DFT results

* rhombohedral Sr₃Bi₂Se₆ (strontium bismuth selenide) (R3̄m): r2SCAN+rVV10 electron density of states mass 0.38 m_e, effective density of conduction states at 300 K 5.8e+18 per cm³, distance to the next conduction band 0.02 eV, hole mass 0.82 m_e, hole density of states mass 0.94 m_e, effective density of valence states at 300 K 2.3e+19 per cm³
* hexagonal Ta₅Al₄ intermetallic (P6₃/mcm): r2SCAN mean Bader basin volume (Ta) 19.2 Å³, mean Bader basin volume (Al) 13.4 Å³
* Y2Cu2Zn (P4/mbm): r2SCAN nearest neighbours (Cu–Cu) 2.46 Å, nearest neighbours (Y–Cu) 2.80 Å, nearest neighbours (Cu–Zn) 2.90 Å
* tetragonal CaAgZnF₆ (calcium silver zinc fluoride) (P4₂nm): r2SCAN shifted to the HSE06 gap refractive index at long wavelengths 1.64, electronic permittivity 2.68, refractive index at 589 nm 1.73, birefringence at long wavelengths 0.066, birefringence at 589 nm 0.117, onset of direct absorption at 1 per μm 2.49 eV
* monoclinic Y₃Zn₂Ge₄ (yttrium zinc germanide) (C2/m): r2SCAN calculated band gap 0.0 eV
* monoclinic Na₃AlCr₂Se₆ (sodium aluminum chromium selenide) (C2/m): r2SCAN field gradient Vzz (Al) 0.22 ×10²¹ V/m², field gradient's asymmetry (Al) 0.10, quadrupole coupling size (Al) 0.780 MHz, highest NQR line (Al) 0.233 MHz, field gradient Vzz (Cr) 0.60 ×10²¹ V/m², field gradient's asymmetry (Cr) 0.03
* triclinic Co₂Pd₂Pt₅ intermetallic (P1̄): r2SCAN mean Bader charge (Co) 0.69 e, mean Bader charge (Pd) 0.02 e, mean Bader charge (Pt) -0.28 e
* orthorhombic VMoRhPt intermetallic (Pmmm): r2SCAN elastic constant (C44) 183 GPa, elastic constant (C55) 178 GPa, elastic constant (C66) 239 GPa
* Sc2ZrCo (Pnma): r2SCAN interband ε2 (0.5 eV) 54, interband ε2 (0.75 eV) 36, interband ε2 (1 eV) 33, interband ε2 (1.25 eV) 30, interband ε2 (1.5 eV) 27, interband ε2 (2 eV) 23
* monoclinic Fe₂Pt₈Au intermetallic (C2/m): r2SCAN volume 15 Å³/atom
* hexagonal BiCu₂Te₂ (bismuth copper telluride) (P6₃/mmc): r2SCAN+rVV10 states at the Fermi level per eV per atom of its element (Bi 6s) 0.020, states at the Fermi level per eV per atom of its element (Bi 6p) 0.23, states at the Fermi level per eV per atom of its element (Cu 3d) 0.11, states at the Fermi level per eV per atom of its element (Te 5s) 0.009, states at the Fermi level per eV per atom of its element (Te 5p) 0.48
* orthorhombic RaCa₂(CO₃)₂F₂ (Cmcm): r2SCAN hole mass (along c) 1.9 m_e, hole mass (along a) 11 m_e, hole mass (along b) 14 m_e
* orthorhombic Sc₄P₃S (Cmmm): r2SCAN mean Bader charge (Sc) 1.71 e, mean Bader charge (P) -1.78 e, mean Bader charge (S) -1.47 e
* rhombohedral Sc₄Rh₂CuZn intermetallic (R3̄m): r2SCAN shear modulus 41.0 GPa, Young's modulus 110 GPa, Poisson ratio 0.34, density 6.23 g/cm³, hydrostatic bulk modulus 116 GPa, universal anisotropy index 0.13
* cubic LaNi₄Sn₁₂ intermetallic (Im3̄): r2SCAN reflectance (450 nm) 68 %, reflectance (550 nm) 66 %, reflectance (633 nm) 65 %, reflectance (650 nm) 65 %
* trigonal NiSiF₆ (P3̄1c): r2SCAN+U mean Bader charge (Ni) 1.57 e, mean Bader charge (Si) 3.42 e, mean Bader charge (F) -0.83 e